Calculated properties

SnWS4 (space group P3m1) by rev-vdW-DF2 → ΔH_f -0.5 eV per atom
PbLa2GeO6 (space group P4/mmm, No. 123) by DFT-LDA (remark: doubtful: it includes the strain energy of another functional's geometry) → ΔH_f -2.2 eV per atom